DFT results

| Compound | Symmetry | Method | Result |
|---|---|---|---|
| Cs4 Np3 O12 Pb1 | Im-3m | r²SCAN | electron band mass 3.60 mₑ |
| S1 Te1 Y1 | Immm | HSE06 | computed band gap 0.0 eV |
| La4In2C | I41/amd | r²SCAN | interband imaginary permittivity ε″ at 0.5 eV 32; interband imaginary permittivity ε″ at 0.75 eV 30; interband imaginary permittivity ε″ at 1 eV 29; interband imaginary permittivity ε″ at 1.25 eV 35; interband imaginary permittivity ε″ at 1.5 eV 32; interband imaginary permittivity ε″ at 2 eV 21 |
| Mg1 Rb2 S4 Zn2 | C2/m | r2SCAN + SOC | spin splitting ΔE_VB 0.00 meV; valence-band spin-splitting strength α_v 0.00 eV Å; spin splitting of the conduction band 0.00 meV; spin-splitting parameter α of the conduction band 0.00 eV Å |
| As4 In1 Pd3 Sr2 | P-4m2 | r²SCAN | V_zz at the Sr nucleus 1.71 ×10²¹ V/m²; asymmetry parameter η of the Sr EFG tensor 0.77; Sr quadrupolar coupling constant C_Q (absolute value) 12.6 MHz; maximum strontium nuclear quadrupole resonance (NQR) frequency 2.00 MHz; V_zz at the In nucleus -2.47 ×10²¹ V/m²; asymmetry parameter η of the In EFG tensor 0.00 |
| Li2SrZrCl8 | P-1 | r2SCAN+rVV10 | energy separation between the two highest valence bands 0.15 eV |
| Bi1 Cr1 O6 Sr2 | C2/m | r2SCAN+U | G 57.6 GPa; Young's modulus (Y) 153 GPa; Poisson's ratio (μ) 0.33; ρ 6.78 g/cc; modulus of hydrostatic compression 150 GPa; universal elastic anisotropy (A_U) 1.1 |
| PbY2Si2S8 | Cc | r²SCAN | occupied S 3p band center relative to the valence band maximum -2.25 eV |